Simulation summary

## Ga3AlN4 (space group Cm, No. 8), +2.4% uniaxial strain along [001]
PBEsol results
energy relative to the unstrained cell: 5.759 meV/atom
uniaxial stress, positive in tension: 7.040 GPa

## forsterite (Mg2SiO4) (space group Pnma), +0.75% uniaxial strain along [100]
rigid-ion Morse (force field) results
energy relative to the unstrained cell: 0.259 meV/atom
uniaxial stress, positive in tension: 1.022 GPa

## Pt2SSe3, sheet, -2% biaxial strain in its plane
GFN1-xTB (tight binding) results
energy relative to the unstrained cell: 6.877 meV/atom
mean in-plane stress, positive in tension: -1.441 N/m

## WSeTe, 2D form, +2% uniaxial strain in its plane, at right angles to a shortest lattice vector
MACE-MPA-0 (machine-learned potential) results
energy relative to the unstrained cell: 4.282 meV/atom
uniaxial stress, positive in tension: 2.000 N/m

## C, sheet, -0.5% biaxial strain in its plane
GFN1-xTB (tight binding) results
energy relative to the unstrained cell: 1.991 meV/atom
mean in-plane stress, positive in tension: -2.471 N/m

## Ni6InAs (space group P4/mmm, No. 123), +2.4% biaxial strain in the (100) plane, other dimensions held
PBEsol results
energy relative to the unstrained cell: 15.81 meV/atom
mean in-plane stress, positive in tension: 8.902 GPa

## Cd8Se3Te5 (space group Pm, No. 6), -1.2% uniaxial strain along [010]
PBE results
energy relative to the unstrained cell: 0.609 meV/atom
uniaxial stress, positive in tension: -0.489 GPa

## Ta3SiC4 (space group P-43m, No. 215), +3% uniaxial strain along [001]
CHGNet 0.3.0 (machine-learned potential) results
energy relative to the unstrained cell: 2.201 meV/atom
uniaxial stress, positive in tension: 2.035 GPa

## Zn2Sc2O5 (space group P63/mmc), -0.75% biaxial strain in the (11-20) plane
MACE-MPA-0 (machine-learned potential) results
energy relative to the unstrained cell: 0.833 meV/atom
mean in-plane stress, positive in tension: -1.411 GPa

## Ti2MnFe (space group P4/mmm, No. 123), +0.75% biaxial strain in the (001) plane
CHGNet 0.3.0 (machine-learned potential) results
energy relative to the unstrained cell: 0.930 meV/atom
mean in-plane stress, positive in tension: 1.596 GPa

## titanous fluoride, 2D form, -2% biaxial strain in its plane
MACE-MPA-0 (machine-learned potential) results
energy relative to the unstrained cell: 0.824 meV/atom
mean in-plane stress, positive in tension: -0.268 N/m

## TaNb3P4 (space group C2, No. 5), -1.5% biaxial strain in the (001) plane
PET-OMat-S (machine-learned potential) results
energy relative to the unstrained cell: 10.47 meV/atom
mean in-plane stress, positive in tension: -7.021 GPa